Computed values

With r2SCAN+SOC, we obtain for ScTa2Al4 [I4/mmm] a density of states within about 0.2 eV of the Fermi level of 0.367 states/eV per atom.

With vdW-DF2, we obtain for GaAl2B2N5 [R3m] (-0.75% biaxial strain in the (0001) plane) a calculated band gap of 2.89 eV.

Calculations on RhTeS2 [C2/m, monoclinic] with PBEsol+DMFT yield a largest lasting moment of a d shell in the paramagnet of 0.035 μB, a largest instantaneous moment of a d shell of 1.174 μB and a mass enhancement of the quasiparticles of 1.012.

Calculations on SnZrO4 [I4_1md, tetragonal] with HSE (remark: doubtful: it includes the strain energy of another functional's geometry) yield an energy of mixing from SnO2 and ZrO2 in the P42/mnm structure of 34.10 meV/atom.